Simulation summary

compound; case; functional; remark; transition level below conduction band (+1/-1) [eV]; transition level below conduction band (+1/-1, after any downhill hop at each charge) [eV]
V_O + 1H defect complex in low-density a-InGaZnO4, ρ = 4.75 g cm⁻³; average over sites; HISS; "a learned potential made the glass; not checked against measurements; some of its traps are shallow in r2SCAN, and may ionise in a larger cell"; -0.13; -0.23